When NiCo₃ (Pm3̄m, no. 221) is calculated with DFT-PBEsol (remark: without LO-TO splitting), the highest zone-center phonon is 259 cm-1.

We ran r2SCAN+SOC on HfNb2N (P4/nmm) (+3% biaxial strain in the (001) plane) and found that its energy relative to the unstrained cell is 23.05 meV/atom and its mean in-plane stress, positive in tension is 7.553 GPa.

When ordered In₀.₇₅Ga₀.₂₅P₀.₂₅Sb₀.₇₅ (R3m, no. 160) (at 0.5 gigapascals) is calculated with DFT-r2SCAN, the lattice constant a is 4.431 Å, the lattice constant c is 43.57 Å, the density is 5.448 g/cm³, the mean distance to the nearest neighbour is 2.661 Å, the shortest distance from Ga to its first shell of neighbours is 2.644 Å and the longest distance from Ga to its first shell of neighbours is 2.692 Å.

We ran DFT-r2SCAN on Hf₅Ga₂C₃ (R3̄m, no. 166) (at 12 gigapascals) and found that its change in volume is -6.301 %.

When W₂GeP (P4mm, no. 99) is calculated with PET-OMAD-S (machine-learned potential), the shear modulus (Hill average) is 139.1 GPa, the Young's modulus (Hill average) is 344.4 GPa, the elastic constant C11 is 345.3 GPa, the elastic constant C12 is 179.6 GPa, the elastic constant C13 is 140.7 GPa and the elastic constant C33 is 356.0 GPa.

We ran MACE-MPA-0 (machine-learned potential) on TiMo₂NbC₄ (Pmm2, no. 25) and found that its volume is 11 Å³/atom.

We ran DFT-r2SCAN on Ga2PN (P4/mmm) (-2.4% biaxial strain in the (001) plane) and found that its density of states within about 0.2 eV of the Fermi level is 0.337 states/eV per atom, its mean Fermi velocity is 5.777 10⁵ m/s, its energy relative to the unstrained cell is 14.28 meV/atom and its mean in-plane stress, positive in tension is -7.395 GPa.

When Sr₂Ir₂AlSi (P4mm, no. 99) (-4.5% biaxial strain parallel to (001), zero out-of-plane strain) is calculated with HSE12, the lowest optical phonon at the zone centre (negative if imaginary) is 111.6 cm⁻¹.